First-principles data

[r²SCAN on r²SCAN+rVV10 geometries] amorphous Al2O3 with 7.2 OH per nm², C atom (in a molecule with no bond to the surface; bonded to H, 2 C and Ru; C-C 1.42 to 1.43 Å, C-Ru 2.19 Å; one of 2 alike) of intact adsorbed tricarbonyl(1,3-cyclohexadiene)ruthenium, coverage 0.90 per nm² (remark: one small patch, and a learned potential made the glass; the surface is metastable, as it has a lower form): C Bader charge (ground state) = -0.13 e, final-state Bader charge of C, including the core-hole charge = -1.21 e, gain in QTAIM electron population of the adsorbate due to the core hole (exaggerates the charge transfer) = 0.06, range of initial-state C 1s core-level shifts among like atoms (max − min) = 0.08 eV
[r²SCAN on r²SCAN+rVV10 geometries] clean NiSi(010) surface (indexed in Pnma with b as the shortest axis), C atom (in C3H10NSi; bonded to 3 H and Si; one of 3 alike) of reacted SiMe3(NHSiMe3) (split into C3H9Si (on Si) and C3H10NSi (on Si)), areal coverage of 0.44 per square nanometer (remark: the thin slab distorts; the surface is metastable, as it has a lower form; other products may be lower; a charge-transfer final state, so the main line may lie higher): final-state Bader charge of C, including the core-hole charge = -1.39 e, gain in QTAIM electron population of the adsorbate due to the core hole (exaggerates the charge transfer) = 0.44
[r²SCAN on r²SCAN+rVV10 geometries] clean Cu2O(111) slab, C atom (in CH3; bonded to 3 H, and to O of the surface; one of 2 alike) of reacted AlMe3 (split into CH3Al (on O), CH3 (on O) and CH3CuO (with CuO from the slab, with no bond to the surface)), areal coverage of 0.81 per square nanometer (remark: another termination may be more stable; the surface is metastable, as it has a lower form; includes a rearrangement of the slab; other products may be lower; less sure, as electrons probably drifted into a level that the hole pulls down): final-state Bader charge of C, including the core-hole charge = -0.59 e, gain in QTAIM electron population of the adsorbate due to the core hole (exaggerates the charge transfer) = 0.62
[r²SCAN on r²SCAN+rVV10 geometries] hydroxylated hexagonal La2O3(0001), with 10.0 OH per nm², C atom (in C7H12HfNO; bonded to H, 2 C and Hf; one of 5 alike) of the adsorbed product of the step O-Hf(C5H5)(NMe2)2* + H2O → O-Hf(C5H5)(NMe2)(OH)* + HNMe2 (earlier: HfCp(NMe2)3 binds at O-H and loses NMe2 as HNMe2), coverage 0.83 per nm² (remark: one of several forms of this termination; the surface is metastable, as it has a lower form; the product may have lower forms; a little less sure, as it converged slowly): final-state Bader charge of C, including the core-hole charge = -1.27 e, gain in QTAIM electron population of the adsorbate due to the core hole (exaggerates the charge transfer) = 0.17
[r²SCAN on r²SCAN+rVV10 geometries] bare AlN(10-10), C atom (bonded to O and Mo, and to N of the surface; C-O 1.29 Å, C-Mo 2.20 Å, C-surface N 1.44 Å) of intact adsorbed Mo(CO)6, coverage 1.08 per nm² (remark: a bond of the surface opens): C Bader charge (ground state) = 0.95 e
[r²SCAN on r²SCAN+rVV10 geometries] bare β-Si3N4(0001), C atom (bonded to 3 H and N; one of 4 alike) of intact adsorbed SiMe2(NMe2)2, coverage 0.67 per nm² (remark: the surface is metastable, as it has a lower form; at best metastable, as a reacted form is lower): C Bader charge (ground state) = 0.16 e, final-state Bader charge of C, including the core-hole charge = -0.84 e, gain in QTAIM electron population of the adsorbate due to the core hole (exaggerates the charge transfer) = 0.17, range of initial-state C 1s core-level shifts among like atoms (max − min) = 0.65 eV
[DFT (r2SCAN)] additional C atom in a-Ir45Ta55, in one cell, at the highest saddle of the easiest endless path, with nearby atoms Ir 1.99, Ta 2.07, Ta 2.22, Ta 2.24, Ta 2.45 Å away (remark: a learned potential made the glass): C net atomic charge (Bader partitioning) = -1.33 e, approximate partial atomic volume of carbon = 5.9 Å³, displacement of the most displaced host atom (Ir) = 0.57 Å
[r²SCAN on r²SCAN+rVV10 geometries] α-cristobalite SiO2(101) surface with 4.9 single silanol groups per nm², C atom (in C5HCuF6O2; bonded to O and 2 C; one of 2 alike) of the adsorbed product of the step O-H* + Cu(hfac)2 → O-Cu(hfac)* + Hhfac, areal coverage of 0.61 per square nanometer (remark: the product may have lower forms; less sure, as electrons probably drifted into a level that the hole pulls down): final-state Bader charge of C, including the core-hole charge = -0.25 e, gain in QTAIM electron population of the adsorbate due to the core hole (exaggerates the charge transfer) = 0.27